Crystal, Symmetry, Functional, Excess of the least direct gap over the band gap in PBEsol-1/2 [eV]
rhombohedral Ba2BiI, No. 166, PBEsol-1/2, 0.06